Computed values

According to r2SCAN+rVV10, a C atom (in C8H13Pt; bonded to 3 C) of the adsorbed product of the step Pt(MeCp)Me3 → Pt(MeCp)Me2* + Me* on adsorbate-free Ir(111) (coverage 0.98 per nm²) (remark: the product may have lower forms) has a shortest C–C bond of 1.42 Å, a length of the longest carbon–carbon bond of 1.47 Å and a z coordinate relative to the highest non-hydrogen atom of the slab without adsorbate of 3.1 Å.

According to r2SCAN+rVV10, a C atom (in C6H10; bonded to 2 C, and to Cl of the surface) of reacted 3-hexyne (turned into C6H10Cl (with Cl from the slab, on Si)) on Si(100)-(2×1), with one Cl on each dimer atom (coverage 0.85 per nm²) (remark: other products may be lower) has a shortest C–C bond of 1.34 Å, a length of the longest carbon–carbon bond of 1.49 Å, a carbon–chlorine bond distance to the surface of 1.76 Å and a z coordinate relative to the highest non-hydrogen atom of the slab without adsorbate of 0.5 Å.